First-principles data

compound  symmetry  case  method  remark  result
cubic Ba₂LuTaO₆  Fm-3m, #225  Va_Ta⁰ center, Ta-rich chemical potentials  DFT (r2SCAN)  -  formation energy E_f 17.77 eV
3R-CuScO₂  -  Hᵢ center, growth conditions giving the lowest defect formation energy  r2SCAN with HSE06 band edges  -  formation energy ΔE_f with the Fermi level at the center of the bandgap 1.69 eV
Er2ReB6  Pbam  (100) surface, ending in B over half a plane of B and Er  DFT (r2SCAN)  -  displacement of surface boron atoms away from the middle of the slab -0.33 Å
monoclinic BaSb₂Se₄  P2₁/c, #14  La_Ba center, 4e site at (0.34, 0.7, 0.9), most favorable growth conditions for the defect  r2SCAN+rVV10 with HSE06 band edges  further charges may be stable  formation energy ΔE_f with the Fermi level at the center of the bandgap 0.06 eV
(010) orthorhombic Ta₅Si surface  Cmmm, #65  top layer TaSi, then 2 Ta and, on the other side, top layer 2 Ta, then 2 Ta  DFT (r2SCAN)  -  mean surface energy γ 2.25 J m-2; mean tensile surface stress averaged over in-plane directions 4.3 N/m
tetragonal AlTaO₄  I4₁md, #109  Cl_O center, Wyck. 8b, frac. coords. 0 0.2 0.25  hybrid DFT (HSE06)  further charges may be stable  donor level (+/0) above E_v 3.80 eV; donor level (+/0) below E_c 0.47 eV
monoclinic HfO2  P21/c  N on O's site next to S on O's site  DFT (r2SCAN)  N_O–S_O(+7) has rearranged away from the named sites; N_O–S_O(+7) may not be converged; the host may rearrange around N_O(+3); a level of N_O–S_O may be missing  binding energy of the complex for N_O³⁺ + S_O⁴⁺ -> (N_O–S_O)⁷⁺ (positive if bound) 1.23 eV
YPSe2S2  P-1  -  r2SCAN+rVV10  -  energy cost of exfoliation per unit area (ΔE_exf) 15.2 meV Å⁻²; per-atom exfoliation energy 55 meV per atom; single-layer ionisation potential 6.64 eV; single-layer electron affinity 4.27 eV; monolayer thickness t (top to bottom atomic plane) 5.24 Å